crystal; space group; case; experimental value; functional; remark; result
Mg4Sn3; Immm; at 1 GPa; -; optB88-vdW; -; N(E) within ~0.2 eV of EF 0.394 states/eV per atom
barium niobium arsenide BaNbAs2; R-3m; -; -; GGA-PBEsol; -; lowest ω_opt(Γ) (< 0 if imaginary) 88.12 1/cm
Pd8Sn2Bi; C2/m; +1.6% uniaxial strain along [100], other dimensions held; -; PET-OMAD-S (machine-learned potential); -; "energy difference ΔE with respect to the unstrained lattice 2.166 meV per atom; longitudinal stress in uniaxial tension (+) or compression (−) 2.575 GPa"
Ta-Mo compound TaMo3; Immm; -2% uniaxial strain parallel to [001]; -; PET-OMAD-S (machine-learned potential); -; "energy difference ΔE with respect to the unstrained lattice 4.363 meV per atom; longitudinal stress in uniaxial tension (+) or compression (−) -4.401 GPa"
Ir-Co-Cu-Al compound IrCoCu2Al6; P3m1; -; -; MACE-MPA-0 (machine-learned potential); -; volume 15 A^3/atom
H2CdF4; C2/m; -; -; optB88-vdW; -; electron band mass 0.50 m0
BaLa2Pt; R-3m; -; -; HSE; -; "N(E) within ~0.2 eV of EF 1.232 states/eV per atom; mean Fermi velocity ⟨vF⟩ 2.018 10⁵ m/s; G_Hill 5.77 GPa; Hill Young's modulus EH 15.47 GPa; c11 37.53 GPa; c12 18.40 GPa"
kagome iron germanide; -; +2.4% uniaxial strain parallel to [11-20]; unstrained FeGe (hexagonal B35 (CoSn type), P6/mmm): a = 5.002, c = 4.055 Å; GGA-PBEsol; -; "length of lattice vector a 4.903 Å; cell length c 3.972 Å; theoretical density 7.609 g/cm3; mean nearest-neighbor separation 2.446 Å; minimum first-shell distance around Ge 2.443 Å; distance from Ge to its farthest first-shell neighbor 2.516 Å"
scandium tungsten nitride ScWN3; C2/m; -; -; MS-PBEl; -; computed band gap 0.6 eV
scheelite-type strontium molybdate; -; P = 12 GPa; -; r²SCAN; -; electron band mass 2.99 m0
Co-Pd compound Co3Pd5; P2/m; -; -; GGA-PBEsol; not the ground state; average distance from the Co site to its 12 nearest neighbors 2.649 Å
Mn-Fe-Co-Ni compound Mn2Fe4CoNi5; Pmm2; -; -; GGA-PBEsol; -; magnetization M 1.2 Bohr magnetons per atom